We ran DFT (LDA) on MgRuCoSi (space group #216) (same cell size and shape as MgRuRhSi) and found that its DOS within ~0.2 eV of EF is 0.662 states/eV per atom, its Fermi velocity averaged over the Fermi surface is 3.962 10⁵ m/s and its highest spin magnetic moment among all atomic sites is 0.000 Bohr magnetons.